Compound & System & Method & Remark & Result \\
\hline
unsupported 6-cation-layer (010) slab cleaved from ferroelectric o-Hf$_{0.5}$Zr$_{0.5}$O$_2$ (Pca21) & (1×2) surface cell, no adsorbates, polar axis along [001], Hf and Zr on alternating planes & LDA on r²SCAN+rVV10 geometries & not checked against measurements; it may have no barrier to the lower form; only metastable & γ$_{surf}$ (mean of both faces) 2.02 J/m²; energy with respect to the bulk monoclinic (P21/c) phase 602.5 meV per cation; magnitude of the vacuum-level step across the film 0.00 eV \\
Ag4/Ta(110) & non-reacted adsorption configuration & RPBE & the same calculation in r2SCAN+rVV10 missed its lab check & energy of the heaped or upright form less the flat-lying form 1.12 eV \\